First-principles data

Calculations on an H atom (neighbours Ga at 1.62 Å (which has 3 O), Ga at 1.81 Å (4 O); nearest O at 2.55 and 2.64 Å; H at 2.25 Å) at an O vacancy holding two H (charge +1; as two H on metals; the missing O was bonded to 3 Ga and 1 Zn; nearest metals Ga at 1.8 Å, Ga at 2.0 Å, Ga at 2.4 Å, Zn at 2.5 Å and Ga at 3.5 Å) in a-InGaZnO (In:Ga:Zn = 1:4:1) with LAK on r2SCAN geometries (remark: a learned potential made the glass; the structure isn't a minimum in HSE06; this form is never the stable one in HSE06) yield a ¹H isotropic hyperfine parameter a of 26.2 MHz, a weakest principal hyperfine coupling to the hydrogen-1 nucleus of 21.8 MHz, a principal value of A(¹H) with the second-largest magnitude of 22.7 MHz and a ¹H A-tensor principal value (largest by absolute value) of 34.0 MHz.
With LAK on r2SCAN geometries, we obtain for an H atom (neighbours In at 1.77 Å (which has 3 O), Ga at 1.94 Å (4 O); nearest O at 2.30 and 2.65 Å) at an O vacancy holding one H (charge 0; as H on metal; the missing O was bonded to 3 In; nearest metals In at 2.1 Å, In at 2.1 Å, In at 2.2 Å, Zn at 2.9 Å and Ga at 3.5 Å) in a-InGaZnO4 cooled at a rate of 3 × 10¹² K/s (remark: not checked against measurements; a learned potential made the glass; it may ionize in a larger cell; this form is never the stable one in HSE06) a ¹H isotropic hyperfine parameter a of 105 MHz, a weakest principal hyperfine coupling to the hydrogen-1 nucleus of 103 MHz, a principal value of A(¹H) with the second-largest magnitude of 104 MHz and a ¹H A-tensor principal value (largest by absolute value) of 108 MHz.
Calculations on an H atom (neighbours Zn at 1.65 Å (which has 3 O), Zn at 1.73 Å (3 O); nearest O at 2.50 and 2.78 Å) at an O vacancy holding one H (charge 0; as H on metal; the missing O was bonded to 1 Ga and 3 Zn; nearest metals Zn at 1.7 Å, Zn at 2.0 Å, Ga at 2.2 Å, Zn at 2.3 Å and Ga at 3.3 Å) in amorphous gallium zinc oxide with an atomic Ga:Zn ratio of 1:1 with LAK on r2SCAN geometries (remark: not checked against measurements; a learned potential made the glass; this form is never the stable one in HSE06) yield a ¹H isotropic hyperfine parameter a of 7 MHz, a weakest principal hyperfine coupling to the hydrogen-1 nucleus of 5.7 MHz, a principal value of A(¹H) with the second-largest magnitude of 6.5 MHz and a ¹H A-tensor principal value (largest by absolute value) of 8.9 MHz.
Calculations on an H atom (neighbours Zn at 1.74 Å (which has 4 O), In at 2.08 Å (5 O), In at 2.09 Å (5 O); nearest O at 2.58 and 2.72 Å) at an O vacancy holding one H (charge 0; as H on metal; the missing O was bonded to 3 In and 1 Zn; nearest metals Zn at 1.6 Å, In at 2.1 Å, In at 2.2 Å, In at 3.6 Å and In at 3.6 Å) in a-InGaZnO (In:Ga:Zn = 4:1:1) with HSE06 on r2SCAN geometries (remark: not checked against measurements; a learned potential made the glass; this form is never the stable one in HSE06) yield a ¹H isotropic hyperfine parameter a of 6.3 MHz, a weakest principal hyperfine coupling to the hydrogen-1 nucleus of 5.6 MHz, a principal value of A(¹H) with the second-largest magnitude of 5.8 MHz and a ¹H A-tensor principal value (largest by absolute value) of 7.7 MHz.
Calculations on an H that isn't a hydroxyl's at interstitial H (charge 0; with a neutral H atom or a hole on O) in amorphous indium gallium oxide with an atomic In:Ga ratio of 1:5 with LAK on r2SCAN geometries (remark: not checked against measurements; a learned potential made the glass; such forms are almost never the stable ones; most sites aren't minima in HSE06) yield an average isotropic ¹H hyperfine coupling constant over 5 sites of 1235 MHz, a minimum isotropic ¹H hyperfine coupling constant over 5 sites of 1116 MHz, an isotropic part of the ¹H hyperfine tensor (highest value among 5 sites) of 1327 MHz and a ¹H isotropic hyperfine coupling (A_iso) scatter (1σ, N = 5 sites) of 82 MHz.
Calculations on an H atom (neighbours In at 2.25 Å (which has 4 O); nearest O at 2.32 and 2.63 Å) with the most spin in its sphere at interstitial H (charge 0; as H on metal; nearest metals In at 2.2 Å, Ga at 2.7 Å, Ga at 2.9 Å, Zn at 3.0 Å and Zn at 3.0 Å) in a-InGaZnO (In:Ga:Zn = 1:3:2) with HSE06 on r2SCAN geometries (remark: a learned potential made the glass; this form is never the stable one in HSE06) yield a ¹H isotropic hyperfine parameter a of 1254 MHz, a weakest principal hyperfine coupling to the hydrogen-1 nucleus of 1252 MHz, a principal value of A(¹H) with the second-largest magnitude of 1253 MHz and a ¹H A-tensor principal value (largest by absolute value) of 1256 MHz.
Calculations on an H atom (neighbours Zn at 1.63 Å (which has 3 O), Ga at 1.83 Å (4 O); nearest O at 2.42 and 2.43 Å) at an O vacancy holding one H (charge 0; as H on metal; the missing O was bonded to 2 Ga and 2 Zn; nearest metals Zn at 1.4 Å, Ga at 1.9 Å, Ga at 2.3 Å, Zn at 2.6 Å and Zn at 3.0 Å) in amorphous In-Ga-Zn oxide (In:Ga:Zn = 1:1:4) with DFT (r2SCAN) (remark: not checked against measurements; a learned potential made the glass; this form is never the stable one in HSE06) yield a ¹H isotropic hyperfine parameter a of 124 MHz, a weakest principal hyperfine coupling to the hydrogen-1 nucleus of 120 MHz, a principal value of A(¹H) with the second-largest magnitude of 123 MHz and a ¹H A-tensor principal value (largest by absolute value) of 128 MHz.
Calculations on an H atom (neighbours Zn at 1.72 Å (which has 4 O), In at 2.30 Å (6 O); nearest O at 2.40 and 2.52 Å) with the most spin in its sphere at interstitial H (charge 0; as H on metal; nearest metals Zn at 1.7 Å, In at 2.3 Å, Zn at 2.4 Å, Zn at 2.6 Å and In at 3.2 Å) in amorphous In-Zn oxide (In:Zn = 2:1) with HSE06 on r2SCAN geometries (remark: a learned potential made the glass; the structure isn't a minimum in HSE06; this form is never the stable one in HSE06) yield a ¹H isotropic hyperfine parameter a of 912 MHz, a weakest principal hyperfine coupling to the hydrogen-1 nucleus of 910 MHz, a principal value of A(¹H) with the second-largest magnitude of 912 MHz and a ¹H A-tensor principal value (largest by absolute value) of 914 MHz.
Calculations on an H atom (neighbours Zn at 1.79 Å (which has 4 O), Zn at 1.93 Å (4 O); nearest O at 2.31 and 2.39 Å) with the most spin in its sphere at interstitial H (charge 0; as H on metal; nearest metals Zn at 1.8 Å, Zn at 1.9 Å, Zn at 2.8 Å, Zn at 3.1 Å and Ga at 3.3 Å) in amorphous gallium zinc oxide with an atomic Ga:Zn ratio of 2:1 with LAK on r2SCAN geometries (remark: a learned potential made the glass; this form is never the stable one in HSE06) yield a ¹H isotropic hyperfine parameter a of 938 MHz, a weakest principal hyperfine coupling to the hydrogen-1 nucleus of 935 MHz, a principal value of A(¹H) with the second-largest magnitude of 938 MHz and a ¹H A-tensor principal value (largest by absolute value) of 940 MHz.
Calculations on an H atom (neighbours Zn at 1.73 Å (which has 4 O), Zn at 1.79 Å (4 O); nearest O at 2.27 and 2.48 Å) with the most spin in its sphere at interstitial H (charge 0; as H on metal; nearest metals Zn at 1.7 Å, Zn at 1.8 Å, Zn at 2.4 Å, Zn at 2.7 Å and Zn at 3.4 Å) in amorphous Ga-Zn oxide (Ga:Zn = 1:5) with LAK on r2SCAN geometries (remark: a learned potential made the glass; the structure isn't a minimum in HSE06; this form is never the stable one in HSE06) yield a ¹H isotropic hyperfine parameter a of 602 MHz, a weakest principal hyperfine coupling to the hydrogen-1 nucleus of 600 MHz, a principal value of A(¹H) with the second-largest magnitude of 602 MHz and a ¹H A-tensor principal value (largest by absolute value) of 603 MHz.
With LAK on r2SCAN geometries, we obtain for an H atom (neighbours Zn at 1.62 Å (which has 3 O), Zn at 1.64 Å (3 O); nearest O at 2.60 and 2.81 Å) at an O vacancy holding one H (charge 0; as H on metal; the missing O was bonded to 3 Zn; nearest metals Zn at 1.6 Å, Zn at 1.7 Å, Zn at 2.8 Å, Zn at 3.1 Å and In at 3.2 Å) in amorphous indium zinc oxide with an atomic In:Zn ratio of 1:2 (remark: not checked against measurements; a learned potential made the glass; this form is never the stable one in HSE06) a ¹H isotropic hyperfine parameter a of 8.8 MHz, a weakest principal hyperfine coupling to the hydrogen-1 nucleus of 7.3 MHz, a principal value of A(¹H) with the second-largest magnitude of 7.5 MHz and a ¹H A-tensor principal value (largest by absolute value) of 11.7 MHz.
Calculations on an H atom (neighbours Ga at 1.59 Å (which has 3 O), Ga at 1.90 Å (5 O); nearest O at 2.58 and 2.66 Å) at an O vacancy holding one H (charge 0; as H on metal; the missing O was bonded to 3 Ga; nearest metals Ga at 1.8 Å, Ga at 2.0 Å, Ga at 2.1 Å, Ga at 3.2 Å and Ga at 3.4 Å) in amorphous gallium zinc oxide with an atomic Ga:Zn ratio of 5:1 with HSE06 on r2SCAN geometries (remark: not checked against measurements; a learned potential made the glass; it may ionize in a larger cell; this form is never the stable one in HSE06) yield a ¹H isotropic hyperfine parameter a of 34.2 MHz, a weakest principal hyperfine coupling to the hydrogen-1 nucleus of 24.1 MHz, a principal value of A(¹H) with the second-largest magnitude of 26.3 MHz and a ¹H A-tensor principal value (largest by absolute value) of 52.3 MHz.